Within LDA, Mo2GeSi3 (space group Amm2, #38) (+1.6% uniaxial deformation along [100]) is found to have an electronic DOS in a window of about ±0.2 eV centered on the Fermi energy of 0.095 states/eV per atom.
HfVB2 (space group Pmn21) (+0.75% shear strain between [001] and [010]) was studied in LDA, where its electronic DOS in a window of about ±0.2 eV centered on the Fermi energy equals 0.414 states/eV per atom.
NiSn intermetallic (space group Pnma, #62) was studied in r2SCAN+rVV10, where its electronic DOS in a window of about ±0.2 eV centered on the Fermi energy equals 0.268 states/eV per atom.
Within PW91, Ru2Co2PdNi3 intermetallic (space group Pmm2, #25) is found to have an electronic DOS in a window of about ±0.2 eV centered on the Fermi energy of 1.551 states/eV per atom, a spin polarization near the Fermi level of -8.90 % and a largest local magnetic moment (spin contribution) of 1.408 μB.
Within revPBE, HgSnSeTe (space group Pmm2, #25) is found to have an electronic DOS in a window of about ±0.2 eV centered on the Fermi energy of 0.218 states/eV per atom and an average band velocity magnitude at EF of 6.940 10⁵ m/s.
Within PBEsol, L12 Co3Ti (space group Pm-3m, #221) is found to have an electronic DOS in a window of about ±0.2 eV centered on the Fermi energy of 1.312 states/eV per atom, an average band velocity magnitude at EF of 2.312 10⁵ m/s, a spin polarization near the Fermi level of -43.90 % and a largest local magnetic moment (spin contribution) of 0.927 μB.
Within LDA, Ru4GeSi (space group P-6m2, #187) is found to have an electronic DOS in a window of about ±0.2 eV centered on the Fermi energy of 1.468 states/eV per atom and a largest local magnetic moment (spin contribution) of 0.000 μB.
Ni4CuAl5 intermetallic (space group P4/m, #83) was studied in WC (remark: doubtful: the average over energy may be far from the value at the Fermi level itself, and can even change the other way), where its electronic DOS in a window of about ±0.2 eV centered on the Fermi energy equals 0.349 states/eV per atom.
Within PBEsol, AlMoB MAB phase (space group Cmcm, #63) (under an applied pressure of 10 GPa) is found to have an electronic DOS in a window of about ±0.2 eV centered on the Fermi energy of 0.228 states/eV per atom.
Within rSCAN, Cr2PAs (space group P-6m2, #187) is found to have an electronic DOS in a window of about ±0.2 eV centered on the Fermi energy of 0.533 states/eV per atom, an average band velocity magnitude at EF of 4.470 10⁵ m/s, a spin polarization near the Fermi level of 40.15 % and a largest local magnetic moment (spin contribution) of 2.640 μB.
Within LDA, tantalum bromide (Ta2Br) (space group C2/m, #12) is found to have an electronic DOS in a window of about ±0.2 eV centered on the Fermi energy of 0.778 states/eV per atom and an average band velocity magnitude at EF of 3.700 10⁵ m/s.
Within SCAN, ruthenium cobalt boride (RuCoB2) (space group P2_1/m, #11) is found to have an electronic DOS in a window of about ±0.2 eV centered on the Fermi energy of 0.460 states/eV per atom.
Co3NiGeSi3 (space group R3) (-2% biaxial strain in the (0001) plane) was studied in PBE, where its electronic DOS in a window of about ±0.2 eV centered on the Fermi energy equals 0.405 states/eV per atom.
Within r2SCAN+D3(BJ), fluorite-type LuH2 (-0.75% biaxial strain parallel to (110)) is found to have an electronic DOS in a window of about ±0.2 eV centered on the Fermi energy of 0.179 states/eV per atom, an average band velocity magnitude at EF of 7.722 10⁵ m/s, a ΔE vs. the undeformed cell of 1.076 meV/atom and a mean in-plane stress σ∥ (positive = tensile) of -1.681 GPa.
Within BLYP, Pt2GeSi (space group P4/mmm, #123) (under an applied pressure of 8 GPa) is found to have an electronic DOS in a window of about ±0.2 eV centered on the Fermi energy of 0.516 states/eV per atom and an average band velocity magnitude at EF of 6.351 10⁵ m/s.
Within TPSS, Ta2ZrSi6 (space group C222) is found to have an electronic DOS in a window of about ±0.2 eV centered on the Fermi energy of 0.214 states/eV per atom.